Compound  Symmetry  System  Theory  Electron affinity [eV]
In2Ag2TeSe3(110) surface  C2  Ag-terminated, with Se beneath, from the bulk band edges  HSE06  4.93
AlInZnO4(001) surface  Cmcm  terminated by half a plane of In, with O beneath, from the bulk band edges  HSE06  3.37